crystal; case; method; remark; result
Nb(110) with a terrace F density of 3.3 per nm²; etch step *NbF + *F → NbF2(g) (the Nb is an adatom, and takes F from the terrace), 1.23 nm² cell; rev-vdW-DF2//r2SCAN+rVV10; "not checked against measurements; a higher saddle may lie on the way; the open-shell product is less sure"; overall barrier height with desorption, max(Ej − Ei) for state j after state i 4.52 eV
Ir(111) with a terrace F density of 8.8 per nm²; etch step *IrF5 + *F → IrF6(g) (the Ir is an adatom, and takes F from the terrace), 1.02 nm² cell; RPBE//r2SCAN+rVV10; "not checked against measurements; a lower path may exist; the open-shell product is less sure; the path was followed in a higher electronic state"; overall barrier height with desorption, max(Ej − Ei) for state j after state i 1.09 eV
inward hopping of F at the Si termination of IrSi(011); axes b < a < c, 1.3 F atoms/nm², from its most stable site on the surface to that up to 2.15 Å deep; r2SCAN+rVV10 on rescaled rev-vdW-DF2 geometries; "not checked against measurements; the saddle leads to a state with a displaced host atom"; overall ΔE‡ (no ZPE correction) 5.96 eV
fluorinated α-Al2O3(0001) with 10.2 F/nm²; ligand transfer F* + SiCl2(CH3)2 → Cl* + SiFCl(CH3)2, which hands Cl to a top Al atom (originally bonded to 2 O and 2 F), 1.37 nm² cell; RPBE//r2SCAN+rVV10; "r2SCAN+rVV10 missed its lab check on barriers; a more strongly bound state lies off this path; the starting site has a lower form"; overall barrier height with desorption, max(Ej − Ei) for state j after state i 0.81 eV